compound & space group & case & method & result \\
\hline
Mg3Cd3SeSTe4 & Cm & 2 + 2 superlattice & DFT-HSE06 & mean nearest-neighbour (NN) distance of sulfur for a coordination number of 4 2.545 Å; mean nearest-neighbour (NN) distance of selenium for a coordination number of 4 2.639 Å \\
Cu$_{4}$Ge$_{2}$Se$_{3}$S$_{3}$ & Pmm2, #25 & m/n superlattice, m = 1, n = 1 & DFT-r2SCAN & mean nearest-neighbour (NN) distance of sulfur for a coordination number of 4 2.286 Å \\
CuInSeS & Pm & 2 + 2 superlattice & DFT-r2SCAN & mean nearest-neighbour (NN) distance of sulfur for a coordination number of 4 2.405 Å; mean nearest-neighbour (NN) distance of selenium for a coordination number of 4 2.521 Å \\
SrY2S4 & P2/m & - & DFT-HSE06 & mean nearest-neighbour (NN) distance of sulfur for a coordination number of 4 2.807 Å \\
Nb2Te2S & C2/m & - & DFT-r2SCAN & mean nearest-neighbour (NN) distance of sulfur for a coordination number of 4 2.556 Å \\
Cd$_{3}$Zn$_{3}$S$_{2}$Te$_{4}$ & Pm, #6 & - & DFT-r2SCAN & mean nearest-neighbour (NN) distance of sulfur for a coordination number of 4 2.542 Å \\
Zn2Hg4TeSSe4 & Cm & 1 + 1 superlattice & DFT-r2SCAN & mean nearest-neighbour (NN) distance of sulfur for a coordination number of 4 2.484 Å; mean nearest-neighbour (NN) distance of tellurium for a coordination number of 4 2.713 Å \\
ordered MgSe$_{0.5}$S$_{0.5}$ & Pca2$_{1}$, #29 & m/n superlattice, m = 2, n = 2 & DFT-HSE06 & mean nearest-neighbour (NN) distance of sulfur for a coordination number of 4 2.458 Å \\